Simulation summary

Task: estimate the MACE-MPA-0 (machine-learned potential) result for Ti6Co5Ni3Zn2 [Pm].
Answer: arithmetic mean of the Voigt and Reuss shear moduli 47.68 GPa, E$_{VRH}$ 130.3 GPa, Γ-point frequency of the computational cell's topmost phonon branch 302.0 cm⁻¹, mixing energy relative to Ti$_3$Co$_4$Zn and Ti$_3$Ni$_4$Zn in the R-3m structure -0.273 meV/atom, Poisson's ratio (Voigt–Reuss–Hill average) 0.367 and longitudinal wave velocity of the polycrystalline aggregate 5.641 km/s

Q: What does DFT-PBEsol give for IrF$_3$(11-20) surface [No. 167] (12.4 Å film)?
A: The EA is 6.46 eV.

Q: What does PBE0 give for MgAg$_2$SiSe$_4$ [No. 121]?
A: The calculated largest eigenvalue gap in the neighborhood of the Fermi level is 2.475 eV and the calculated ε(lowest unoccupied) − ε(highest occupied) is 2.475 eV.

Task: estimate the DFT-PBEsol result for Pd$_5$Se(010) surface [No. 12] (10.8 Å film).
Answer: DOS within ~0.2 eV of E$_F$ 0.873 states/eV per atom

Task: estimate the HISS result for a 2D form of Mo$_2$SSe$_3$ [No. 26] (1 layer) (remark: doubtful).
Answer: EA 4.07 eV

Task: estimate the DFT-r2SCAN result for Hg at the In position in Au$_2$CuIn [No. 119] (1 in 9).
Answer: energy of substitution 0.68 eV

Q: What does rigid-ion Morse (force field) give for Ti$_2$SnO$_6$ [No. 162]?
A: The frequency of the lowest Γ-point optical mode (negative values denote imaginary frequencies) is 200.1 cm⁻¹.

Q: What does DFT-r2SCAN give for Y$_5$Sc$_3$C$_2$N$_2$S$_4$ [No. 8]?
A: The ΔE$_f$ is -1.86 eV atom⁻¹.

Task: estimate the r2SCAN+SOC result for Ta$_4$Pt$_5$Zn(101) surface [No. 123] (5.6 Å film).
Answer: calculated energy gap 0.00 eV

Q: What does WC give for As at the Si position in orthorhombic ZnSiN$_2$ (1 in 8)?
A: The M$_{tot}$ per cell is 0.981 Bohr magnetons and the largest on-site spin moment is 0.245 Bohr magnetons.

Q: What does DFT-PBEsol give for the (010) surface of Ti3C2N [Immm] (10.6 Å film)?
A: The specific surface energy is 1.69 J/m2.

Task: estimate the DFT-r2SCAN result for Ba$_2$LaRh(101) surface [No. 129] (8.0 Å film).
Answer: specific surface energy 0.56 J/m2

Q: What does DFT-PBEsol give for HfPtAl [No. 189]?
A: The mean atomic volume is 17.1 Å³/atom.

Q: What does DFT-r2SCAN give for Ni$_3$ZnAl$_2$(110) surface [No. 123] (8.1 Å film)?
A: The nearest-neighbor distance averaged over all atoms is 2.411 Å, the slab thickness between the outermost nuclei is 6.218 Å and the separation of the closest pair of atoms is 2.345 Å.

Task: estimate the DFT-PBEsol result for KNa$_2$Ga$_3$Te$_6$ [No. 12] (remark: doubtful: the cell and its end members may not have kept one structure).
Answer: mixing energy relative to NaGaTe$_2$ and KGaTe$_2$ in the R-3m structure 6.118 meV/atom

Q: What does PET-OMat-S (machine-learned potential) give for HfZrTi$_2$N$_4$ [No. 166]?
A: The stiffness matrix element C44 is 162.6 GPa and the Poisson's ratio (Voigt–Reuss–Hill average) is 0.260.

Task: estimate the rev-vdW-DF2 result for Sb substituting for W in W2C [P-31m] (1 in 18) (remark: doubtful: it includes the strain energy of another functional's geometry).
Answer: energy of substitution 4.02 eV

Task: estimate the r2SCAN+rVV10 result for Hf$_2$TaS$_2$Se$_4$ [No. 156].
Answer: DOS within ~0.4 eV of E$_F$ 0.268 states/eV per atom

Task: estimate the DFT (LDA) result for the (001) surface of TaIrSi [Pnma] (10.9 Å film) (remark: doubtful: it includes the strain energy of another functional's geometry).
Answer: specific surface energy 3.26 J/m2

Task: estimate the DFT-r2SCAN result for Cu$_2$Au$_3$Sn [No. 1] (remark: doubtful: the cells may differ in a second way, such as a distortion that only some of them made, so their differences needn't come from the stated change).
Answer: mean atomic volume 16.7 Å³/atom

Task: estimate the DFT-r2SCAN result for TiRuRhZn(110) surface [No. 216] (10.6 Å film).
Answer: specific surface energy 2.13 J/m2

Q: What does SOGGA give for Co$_4$P$_4$TeSe$_3$ [No. 7]?
A: The hole effective mass (harmonic mean over directions) is 0.500 m_e and the mixing energy relative to CoPSe and CoPTe in the Pbca structure is 20.75 meV/atom.

Q: What does BEEF-vdW give for Br at the Se position (6-fold site) in Nb$_6$SnSe$_8$ [No. 147] (1 in 16) (remark: doubtful: the average over energy may be far from the value at the Fermi level itself, and can even change the other way)?
A: The DOS within ~0.4 eV of E$_F$ is 0.339 states/eV per atom.

Task: estimate the DFT-HSE06 result for La$_3$GaSi(010) surface [No. 11] (9.7 Å film).
Answer: calculated energy gap 0.00 eV